| Crystal | Case | Method | Remark | Thermochemical reaction threshold ΔE(0 K) [eV] |
|---|---|---|---|---|
| the gas-phase dissociative electron attachment e⁻ + GeCl4 → GeCl3⁻ + Cl | - | CCSD(T)//ωB97X-D3(BJ) | not checked against measurements | -0.01 |
| the gas-phase dissociative electron attachment e⁻ + Mn(OAc) → Mn + OAc⁻ | - | B2GP-PLYP-D3(BJ)//ωB97X-D3(BJ) | not checked against measurements | 0.47 |
| dissociative attachment process e + MoH2Cl3 → H + MoHCl3⁻ in the gas phase | - | CCSD(T)//ωB97X-D3(BJ) | not checked against measurements | -0.56 |
| F⁻/TaF5(thf) DEA channel (gas phase, TaF4(thf) as the neutral fragment) | thf: tetrahydrofuran | ωB97M-V//ωB97X-D3(BJ) | not checked against measurements | 2.99 |
| the gas-phase ion-pair formation e⁻ + Si(CF3)Cl3 → Si(CF3)Cl2⁺ + Cl⁻ + e⁻ | - | ωB97M-V//ωB97X-D3(BJ) | not checked against measurements | 9.35 |
| Cl⁻ + Sn(NH2)3⁺ ion-pair channel of gas-phase SnCl(NH2)3 under electron impact | - | PBE0-D3(BJ)//ωB97X-D3(BJ) | not checked against measurements; a structure keeps a stray imaginary mode | 6.95 |
| the gas-phase dissociative electron attachment e⁻ + FeH(CO)3 → Fe(CO)3⁻ + H | - | PBE0-D3(BJ)//ωB97X-D3(BJ) | not checked against measurements; a ground state's spin is unsure | 0.93 |
| the gas-phase dissociative electron attachment e⁻ + PhPO3H2 → C6H6O3P⁻ (SMILES [O]P(=O)(O)c1ccccc1) + H | parent molecule: phenylphosphonic acid | r²SCAN-D4//ωB97X-D3(BJ) | not checked against measurements | 0.56 |
| dissociative attachment process e + SeOF4 → F + SeOF3⁻ in the gas phase | - | ωB97M-V//ωB97X-D3(BJ) | not checked against measurements | -2.12 |
| gas-phase ion-pair formation e⁻ + ZrCl4(py) → ZrCl3(py)⁺ + Cl⁻ + e⁻ | py: pyridine | B2GP-PLYP-D3(BJ)//ωB97X-D3(BJ) | not checked against measurements | 6.84 |
| gas-phase ion-pair formation e⁻ + Ru(chd)(CO) → Ru(CO)⁻ + chd⁺ + e⁻ | chd: 1,3-cyclohexadiene | r²SCAN-D4//ωB97X-D3(BJ) | not checked against measurements | 9.23 |
| the gas-phase dissociative electron attachment e⁻ + SnMe3(NC4H8) → SnMe2(NC4H8)⁻ + CH3 | ligand: pyrrolidino | ωB97M-V//ωB97X-D3(BJ) | not checked against measurements | 1.11 |
| F⁻ + SiF(SH)⁺ ion-pair channel of gas-phase SiF2(SH) under electron impact | - | r²SCAN-D4//ωB97X-D3(BJ) | not checked against measurements | 10.72 |
| gas-phase reaction e + AlClI → AlI + Cl⁺ + 2e | - | CCSD(T)//ωB97X-D3(BJ) | not checked against measurements | 15.94 |
| gas-phase reaction e + SnHI → SnI + H⁺ + 2e | - | r²SCAN-D4//ωB97X-D3(BJ) | not checked against measurements | 16.01 |
| the gas-phase dissociative ionization e⁻ + Rh(CO)3(NO) → Rh(CO)3 + NO⁺ + 2 e⁻ | - | B2GP-PLYP-D3(BJ)//ωB97X-D3(BJ) | not checked against measurements | 11.66 |
| the gas-phase dissociative ionization e⁻ + AuCl(C2H4) → Au(C2H4)⁺ + Cl + 2 e⁻ | - | B2GP-PLYP-D3(BJ)//ωB97X-D3(BJ) | not checked against measurements | 11.24 |
| gas-phase ion-pair formation e⁻ + BH2Et → BHEt⁺ + H⁻ + e⁻ | - | B2GP-PLYP-D3(BJ)//ωB97X-D3(BJ) | not checked against measurements | 10.66 |
| gas-phase dissociative electron attachment e⁻ + allyl → C2H3 + CH2⁻ | parent molecule: allyl radical | B2GP-PLYP-D3(BJ)//ωB97X-D3(BJ) | not checked against measurements | 4.71 |
| gas-phase reaction e + LaCl2(NCO) → LaCl(NCO) + Cl⁺ + 2e | - | ωB97M-V//ωB97X-D3(BJ) | not checked against measurements | 18.40 |
| gas-phase dissociative ionization e⁻ + MgH(tBu) → MgH + tBu⁺ + 2 e⁻ | - | ωB97M-V//ωB97X-D3(BJ) | not checked against measurements | 8.70 |
| gas-phase dissociative ionization e⁻ + TeMe(NCO) → TeMe + NCO⁺ + 2 e⁻ | - | r²SCAN-D4//ωB97X-D3(BJ) | not checked against measurements | 14.19 |
| the gas-phase dissociative electron attachment e⁻ + MoH2F2 → MoH2F + F⁻ | - | r²SCAN-D4//ωB97X-D3(BJ) | not checked against measurements; a ground state's spin is unsure | 2.16 |
| gas-phase electron-impact dissociative ionization e + NiI(NH2) → NiI⁺ + NH2 + 2e | - | ωB97M-V//ωB97X-D3(BJ) | not checked against measurements; a ground state's spin is unsure | 11.38 |
| the gas-phase dissociative electron attachment e⁻ + GaCl2(dmae) → GaCl2⁻ + dmae | dmae: 2-dimethylaminoethoxo | r²SCAN-D4//ωB97X-D3(BJ) | not checked against measurements | 1.43 |
| the gas-phase dissociative ionization e⁻ + (SiMeCl2)2 → CH3SiCl2SiCl2 + CH3⁺ + 2 e⁻ | parent molecule: 1,1,2,2-tetrachloro-1,2-dimethyldisilane | B2GP-PLYP-D3(BJ)//ωB97X-D3(BJ) | not checked against measurements | 13.52 |
| dissociative electron attachment to gas-phase Fe(NO) giving NO⁻ and Fe | - | r²SCAN-D4//ωB97X-D3(BJ) | not checked against measurements; a ground state's spin is unsure | 1.63 |
| dissociative attachment process e + MoF2(NH2) → F + MoF(NH2)⁻ in the gas phase | - | r²SCAN-D4//ωB97X-D3(BJ) | not checked against measurements; a ground state's spin is unsure | 5.07 |
| gas-phase dissociative ionization e⁻ + HfMe4 → HfMe3⁺ + CH3 + 2 e⁻ | - | ωB97M-V//ωB97X-D3(BJ) | not checked against measurements | 9.77 |
| dissociative ionization of gaseous AuCl(PF3) by electron impact to give AuCl + PF3⁺ + 2 e⁻ | - | r²SCAN-D4//ωB97X-D3(BJ) | not checked against measurements | 13.67 |
| gas-phase ion-pair formation e⁻ + Ge(OH)(dmap) → Ge(dmap)⁺ + OH⁻ + e⁻ | dmap: 1-dimethylamino-2-propoxo | r²SCAN-D4//ωB97X-D3(BJ) | not checked against measurements | 7.97 |
| gas-phase ion-pair formation e⁻ + MoCp(allyl)(CO)2 → MoCp(CO)2⁺ + allyl⁻ + e⁻ | - | ωB97M-V//ωB97X-D3(BJ) | not checked against measurements; a ground state's spin is unsure | 9.66 |